| compound | symmetry | case | theory | remark | γ$_{surf}$ [J/m²] |
|---|---|---|---|---|---|
| PaSn$_4$(121) slab | I4/m, No. 87 | - | r2SCAN meta-GGA | - | 0.70 |
| Sn(OH)N(010) slab | Cmc2$_1$, No. 36 | - | r2SCAN+rVV10 | - | 0.47 |
| GdBiFe2O6 | P21/m | (12-1) surface | r2SCAN meta-GGA | - | 1.03 |
| BaSr7Ga4Nb4O24 | P3m1 | (10-10) surface | r2SCAN meta-GGA | - | 1.20 |
| Cu$_3$Ge$_5$P$_6$(111) slab | I$\bar{4}$3m, No. 217 | - | r2SCAN+rVV10 | may be polar | 1.13 |
| Ba2Si3Te2O12 | Fdd2 | (110) surface | r2SCAN meta-GGA | may be polar | 0.90 |
| C$_{10}$H$_{17}$(110) slab | P$\bar{1}$, No. 2 | - | r2SCAN+rVV10 | - | 0.11 |
| Tl$_2$SrSb$_4$Si$_4$O$_{20}$(10$\bar{1}$3) slab | P$\bar{3}$1m, No. 162 | - | r2SCAN+rVV10 | - | 1.30 |